First-principles data

DFT-r2SCAN predicts that RbPrO₂ (rubidium praseodymium oxide) (#63) has a volume of 20.1 Å³ per atom.
DFT-r2SCAN predicts that BaLa2CoS5 (I4/mcm) has a density of 4.86 g/cm³, an energy above competing phases of -22 meV/atom and a cohesive energy of 5.35 eV/atom.
DFT-r2SCAN gives KGaSi₂O₆ (#5) a net magnetic moment of 0.00 μB per atom.
DFT-HSE06 predicts that Li₈Sb₂S₇ (#3) has a computed least direct gap of 2.86 eV.
DFT-r2SCAN gives RbBS₃ (#14) a bulk modulus of 19 GPa.
DFT-r2SCAN gives Cs₂Sc₂Sn₃O₁₀ (cesium scandium tin oxide) (#12) a shear modulus of 45 GPa and a Young's modulus of 119 GPa.
DFT-r2SCAN gives Li₂GeVO₅ (#129) a bulk modulus of 104 GPa.
DFT-r2SCAN gives CsCoS₂ (cesium cobalt sulfide) (#63) a net magnetic moment of 0.00 μB per atom.
r2SCAN+rVV10 predicts that Hg₃Cd₇S₈Cl₄ (#8) has a computed band gap of 1.33 eV.
DFT-PBE predicts that Rb₂NbF₆ (rubidium niobium fluoride) (#164) has a largest atomic moment of 0.48 μB, a magnetisation of 0.00 T and a lead of parallel spins over the best other order of -2 meV per magnetic atom.
r2SCAN+rVV10 gives SrMnO2 (P3121) a computed band gap of 1.43 eV.
DFT-r2SCAN gives CsReI₂Cl₂ (#15) a formation energy of -0.77 eV per atom.
DFT-r2SCAN predicts that FeRhPtCu (P4mm) has a volume of 13.4 Å³ per atom.
DFT-r2SCAN predicts that KScPt₂ intermetallic (#166) has a net magnetic moment of 0.00 μB per atom.
DFT-r2SCAN gives K₃Cu₃AlF₁₂ (potassium copper aluminum fluoride) (#166) a density of 3.81 g/cm³, an energy above competing phases of 35 meV/atom and a cohesive energy of 4.16 eV/atom.
DFT-r2SCAN gives LaBe2B2 (I4/mmm) a volume of 12.1 Å³ per atom.
DFT-r2SCAN predicts that ScCo₅ intermetallic (#216) has a lead of parallel spins over the best other order of 141 meV per magnetic atom.
DFT-HSE06 gives Ra₂BiTaO₆ (radium bismuth tantalum oxide) (#146) a net magnetic moment of 0.00 μB per atom.
DFT-PBE predicts that LiCaF3 (R-3c) has a computed least direct gap of 6.98 eV.
optB86b-vdW predicts that H5O2I (C2/m) has a formation energy of -0.80 eV per atom.
r2SCAN+U gives VOBr2 (Imm2) a volume of 22.4 Å³ per atom.
DFT-HSE06 gives MgGaSe₂Br (#164) a computed band gap of 1.66 eV.
Measurements on NaBH4 (face-centred cubic, Fm-3m) find a density of 1.074 g/cm³. DFT-PBE predicts that sodium tetrahydridoborate (#216) has a density of 0.99 g/cm³, an energy above competing phases of 17 meV/atom and a cohesive energy of 3.04 eV/atom.
r2SCAN+U gives MnSO₄·H₂O (#15) a bulk modulus of 47 GPa.